Task: estimate the r2SCAN meta-GGA result for Sr2PtP3 (space group Fmmm).
Answer: per-atom electron population of the occupied Pt(5d) states 9.1, centre of gravity of the occupied Pt 5d states with respect to the Fermi energy -3.84 eV, per-atom electron population of the occupied P(3p) states 4.0 and centre of gravity of the occupied P 3p states with respect to the Fermi energy -3.60 eV

Task: estimate the r²SCAN+rVV10 result for CsTlSe4 (cesium thallium selenide) (space group Cm, monoclinic).
Answer: energy above the hull (EAH) 68 meV atom⁻¹, E_coh 2.82 eV/atom, calculated density 5.76 g/cm^3 and ΔH_f (incl. SOC) -0.478 eV/atom

Q: What does r2SCAN meta-GGA give for the Fe-Ni-Rh-Cu compound FeNiRhCu (space group F-43m, cubic)?
A: The mean atoms-in-molecules (AIM) charge on Fe is 0.61 e, the mean atoms-in-molecules (AIM) charge on Ni is -0.08 e, the mean atoms-in-molecules (AIM) charge on Rh is -0.59 e and the mean atoms-in-molecules (AIM) charge on Cu is 0.06 e.

Q: What does r2SCAN meta-GGA give for LaVB4 (lanthanum vanadium boride) (space group P6/mmm, hexagonal)?
A: The maximum ρλ over the transport axes is 38.1 ×10⁻¹⁶ Ω m².

Task: estimate the r2SCAN meta-GGA result for the Sc-Au-Ga compound Sc5AuGa4 (space group P4/mmm, tetragonal).
Answer: L* value 79, color coordinate a* 0.00, CIE 1976 b* coordinate 3 and metric chroma C*_ab 3

Task: estimate the r²SCAN+rVV10 result for NaAgZn2Cl6 (sodium silver zinc chloride) (space group C2/c, monoclinic).
Answer: average Bader volume of Na 9.2 Å^3, average Bader volume of Ag 19.1 Å^3, average Bader volume of Zn 12.7 Å^3 and average Bader volume of Cl 30.4 Å^3

Task: estimate the HSE06 hybrid DFT result for Eu(OH)2I (space group P21/m).
Answer: calculated band gap E_g 0.00 eV

Task: estimate the r²SCAN+rVV10 result for Pb2Br3Cl (space group C2/m).
Answer: occupied Cl 3p band center relative to the valence band maximum -2.03 eV

Task: estimate the r2SCAN meta-GGA result for Na3MnH7 (space group Fmm2).
Answer: electron effective mass along c 1.2 mₑ and m_e* along b 1.3 mₑ

Task: estimate the r2SCAN meta-GGA result for ZnSbAsO6 (space group P-31c, trigonal).
Answer: per-atom electron population of the occupied As(4s) states 0.7, occupied As 4s band center relative to the valence band maximum -9.49 eV, per-atom electron population of the occupied As(4p) states 1.1, occupied As 4p band center relative to the valence band maximum -5.34 eV, per-atom electron population of the occupied O(2p) states 5.0 and occupied O 2p band center relative to the valence band maximum -2.62 eV

Task: estimate the r2SCAN meta-GGA result for BaCu(SeO3)2 (space group Pmn2_1, orthorhombic).
Answer: elastic modulus c11 77.0 GPa, elastic modulus c12 33.2 GPa, elastic modulus c13 33.3 GPa, elastic modulus c22 51.6 GPa, elastic modulus c23 29.5 GPa and elastic modulus c33 92.9 GPa

Q: What does r²SCAN+rVV10 give for Ta2NiSe7 (tantalum nickel selenide) (space group C2/m, monoclinic)?
A: The nickel 3d density of states at the Fermi energy per eV per nickel atom is 0.083, the tantalum 5d density of states at the Fermi energy per eV per tantalum atom is 0.22 and the selenium 4p density of states at the Fermi energy per eV per selenium atom is 0.084.

Q: What does r2SCAN meta-GGA give for the Y-Ni-Au compound YNiAu (space group C2/m, monoclinic)?
A: The interband imaginary permittivity ε″ at 3 eV is 12 and the interband imaginary permittivity ε″ at 5 eV is 5.8.

Task: estimate the r2SCAN meta-GGA result for Gd2AuGe (gadolinium gold germanide) (space group Amm2, orthorhombic).
Answer: gadolinium 5d density of states at the Fermi energy per eV per gadolinium atom 0.81, gadolinium 4f density of states at the Fermi energy per eV per gadolinium atom 0.017, gold 5d density of states at the Fermi energy per eV per gold atom 0.10, germanium 4s density of states at the Fermi energy per eV per germanium atom 0.006 and germanium 4p density of states at the Fermi energy per eV per germanium atom 0.18

Q: What does r2SCAN meta-GGA give for Mg16GaAl12 (space group Cm)?
A: The V/N is 19.5 Å3/atom.

Q: What does r2SCAN meta-GGA give for the Ca-Pt-Cu compound Ca4Pt2Cu (space group R-3m, rhombohedral)?
A: The calculated band gap E_g is 0.00 eV.

Q: What does r2SCAN meta-GGA give for the Hf-Fe-Al compound Hf2Fe9Al8 (space group R-3m, rhombohedral)?
A: The largest local spin moment inside an integration sphere is 2.26 μ_B.

Task: estimate the r²SCAN+rVV10 result for PdV2Se2S4 (space group C2/m).
Answer: palladium 4d density of states at the Fermi energy per eV per palladium atom 0.15, vanadium 3d density of states at the Fermi energy per eV per vanadium atom 0.44, selenium 4p density of states at the Fermi energy per eV per selenium atom 0.13 and sulfur 3p density of states at the Fermi energy per eV per sulfur atom 0.088

Task: estimate the r2SCAN meta-GGA result for the Au-In compound Au5In4 (space group C2/m, monoclinic).
Answer: abs. cross section per particle volume (small sphere in water, 400–700 nm) 12 μm²/μm³ and abs. cross section per particle volume (small sphere in water, 700–1350 nm) 2.5 μm²/μm³

Task: estimate the r2SCAN meta-GGA result for the Y-Mn-Ga compound Y4MnGa12 (space group Im-3m, cubic).
Answer: elastic modulus c11 155 GPa, elastic modulus c12 43.7 GPa and elastic modulus c44 53.0 GPa

Q: What does r²SCAN+rVV10 shifted to the HSE06 gap give for RbCaRhCl6 (rubidium calcium rhodium chloride) (space group P312, trigonal)?
A: The refractive index extrapolated to infinite wavelength is 1.75, the high-frequency dielectric constant is 3.05, the index of refraction at 589 nm is 1.79, the Δn(λ → ∞) is 0.013, the birefringence (λ = 589 nm) is 0.017 and the Abbe coefficient is 24.

Task: estimate the r²SCAN+rVV10 result for Fr2RbAmCl6 (space group Fm-3m).
Answer: average electron effective mass 22.00 mₑ

Q: What does r²SCAN+rVV10 give for C8H6O2N2S4 (space group P-1, triclinic)?
A: The hole mass 19° off [10−1] is 0.33 mₑ, the hole mass 24° off [101] is 3.0 mₑ and the hole mass 4° off the (010) normal is 5.4 mₑ.

Q: What does r2SCAN meta-GGA give for CaMn2Al10 (space group Cmcm)?
A: The rigidity modulus is 59.1 GPa, the E is 143 GPa, the Poisson coefficient is 0.21, the calculated density is 3.27 g/cm^3, the bulk modulus B is 81.7 GPa and the Ranganathan–Ostoja-Starzewski anisotropy index is 0.10.